Compound  Symmetry  Case  Functional  Remark  Result
Ge2TeS6  P21/c  -  r2SCAN+rVV10  -  formation enthalpy -0.25 eV per atom
CuPd5V2  Cmmm, no. 65  -  DFT-r2SCAN  -  B_0 177 GPa
Cs2Na2Tc2O11P2  P6_3/m, no. 176  -  DFT-HSE06  -  computed direct gap E_g^dir 3.57 eV; density ρ 3.98 g cm⁻³; energy relative to the most stable decomposition products 66 meV atom⁻¹
IrLa2CaO6  C2/m, no. 12  -  DFT-r2SCAN  -  density ρ 7.33 g cm⁻³; energy relative to the most stable decomposition products 41 meV atom⁻¹; cohesive energy E_c 6.18 eV per atom; electronic density of states at the Fermi level N(E_F) 0.13 per eV per atom
Ti6Cr6Ge3SiSb2  P-6  -  DFT-PBEsol  -  computed electronic band gap 0.00 eV
Be4As2S  P4_2/nmc, no. 137  -  r2SCAN+rVV10  -  cell volume per atom 14.6 A^3/atom
SrI2  Pbca  (100) surface  r2SCAN+rVV10  -  surface energy per unit area 0.30 J/m2
IrLi4O4  I4/m, no. 87  -  DFT-r2SCAN  -  min ω_opt(Γ) 178 cm^-1
FeCsO2  Pbca, no. 61  -  DFT-HSE06  -  cell volume per atom 18.5 A^3/atom
BTe  P-3, no. 147  -  r2SCAN+rVV10  -  density ρ 5.39 g cm⁻³; cohesive energy E_c 4.31 eV per atom
MnCoLiRbSe3  C2/m, no. 12  -  DFT-r2SCAN  -  computed direct gap E_g^dir 1.35 eV
ThBa2GeO6 (110)  Fm-3m, no. 225  -  DFT-r2SCAN  -  surface energy per unit area 1.12 J/m2
TcCo3  P63/mmc  -  DFT-r2SCAN  -  computed electronic band gap 0.00 eV
In2Ag5La  P1, no. 1  -  DFT-r2SCAN  -  cell volume per atom 21.3 A^3/atom
Bi4AlIn3  P-43m, no. 215  -  r2SCAN+rVV10  -  B_0 40 GPa
ZnAu6Mn  P4/mmm, no. 123  -  DFT-r2SCAN  -  cell volume per atom 16.8 A^3/atom
Al6WO12  R-3  -  a learned potential, quasi-harmonic to first order, on a structure that the potential relaxed and DFT didn't  -  orientationally averaged coefficient of linear thermal expansion α at 300 K from a machine-learned interatomic potential 5.2 ppm/°C; average coefficient of linear thermal expansion between 300 and 1000 K from a machine-learned interatomic potential 7.1 ppm/°C; thermodynamic Grüneisen parameter at 300 K computed with a machine-learned interatomic potential 1.33; MLIP-predicted isochoric thermal pressure coefficient at 300 K 4.03 MPa/K; a-axis CTE at 300 K (MLIP) 5.4 ppm/°C; α_b (300 K, MLIP) 5.4 ppm/°C
PbI2  Fm-3m, no. 225  -  DFT-r2SCAN  -  magnetization M 0.00 μ_B/atom
Au5Pd5Mn2  C2/m, no. 12  -  DFT-r2SCAN  -  cell volume per atom 15.9 A^3/atom
Y3BaK3Te7  P3m1, no. 156  reaction: release_Te  the RPA on a reaction (on r2SCAN's orbitals)  -  RPA reaction energy for release of solid tellurium 3.02 eV per Te atom
V2Ni3Si  P63/mmc  -  DFT-r2SCAN  -  cell volume per atom 11.7 A^3/atom
Li2OHCl  Pnma, no. 62  -  DFT-HSE06  -  computed electronic band gap 6.87 eV
Co2GeS4  Pnma, no. 62  -  DFT-r2SCAN  -  cell volume per atom 16.5 A^3/atom
VCu2Zn  Pmma  -  DFT-r2SCAN  -  density ρ 8.13 g cm⁻³; energy relative to the most stable decomposition products 13 meV atom⁻¹; cohesive energy E_c 3.54 eV per atom; electronic density of states at the Fermi level N(E_F) 0.40 per eV per atom
ZrSc2S4  Cmmm, no. 65  -  r2SCAN+rVV10  -  mean discharge potential against lithium with a lower cut-off of 0.05 V 0.41 V; Li storage capacity down to 0.05 V 693 mAh/g; volume change on Li uptake down to 0.05 V 85 %
Ni4ScP2 (201)  P4_2/mnm, no. 136  spin-restricted  DFT-r2SCAN  -  workfunction 4.44 eV
AlCoMn2  P4_2/mnm, no. 136  -  DFT-r2SCAN  -  B_0 110 GPa
Bi2Au2SrCs2  I4_1/amd, no. 141  -  r2SCAN+rVV10  -  density ρ 7.12 g cm⁻³; energy relative to the most stable decomposition products 208 meV atom⁻¹; cohesive energy E_c 2.77 eV per atom; electronic density of states at the Fermi level N(E_F) 0.16 per eV per atom
LaCBr  C2/m, no. 12  -  the RPA on formation and cohesion (on r2SCAN's orbitals)  -  compound formation energy from RPA total energies -1.24 eV per atom
CrMgAs  P4/nmm, no. 129  -  r2SCAN+rVV10  -  B_0 77 GPa
TiO(SO3)  P21/c  -  r2SCAN+U+rVV10  -  computed direct gap E_g^dir 2.53 eV
Fe2W4Ge  I4/mmm, no. 139  -  DFT-r2SCAN  the magnetic order is undecided  magnetization M 0.77 μ_B/atom